Calculated properties

PBEsol gives the (010) surface plane of MoW (Imma, No. 74) (8.9 Å film) an average nearest-neighbor distance ⟨d_NN⟩ of 2.652 angstrom, a film thickness measured between the outermost atomic centers of 6.522 angstrom and a minimum atomic pair distance r_min of 2.645 angstrom.
PBE gives a niobium-on-vanadium substitution in CoSiV (I-4m2, No. 119) (under -1% of biaxial strain in the (001) plane (on the ordered crystal's own axes), 1 in 8) (remark: doubtful: it includes the strain energy of another functional's geometry) a substitutional energy of 0.11 eV.